HSE06 gives a (10-10)-oriented Ti3Cu4Ge2 surface in #189 (film thickness 5.3 Å) a calculated band gap of 0.00 eV.
HSE06 predicts that LaBiO4 in C2/c has a calculated band gap of 2.67 eV.
r²SCAN gives LaY3Sn4 in Cm a calculated band gap of 0.00 eV.
vdW-DF2 gives a (100)-oriented RhNi3 surface in #139 (film thickness 3.5 Å) a calculated band gap of 0.00 eV.
r²SCAN gives a (11-20)-oriented Hf4GaAsN2 surface in #187 (film thickness 8.2 Å) a calculated band gap of 0.00 eV.
r2SCAN+SOC predicts that a (11-20)-oriented YPd2Sb surface in #194 (film thickness 11.3 Å) has a calculated band gap of 0.00 eV.
As measured, bulk AuSn2 (Pbca) has a band gap of 0 eV (a metal, no gap). HSE06 gives a (001)-oriented AuSn2 surface in #15 (film thickness 8.6 Å) a calculated band gap of 0.00 eV.
r²SCAN gives a (11-20)-oriented Ti2PBi surface in #194 (film thickness 3.6 Å) a calculated band gap of 0.00 eV.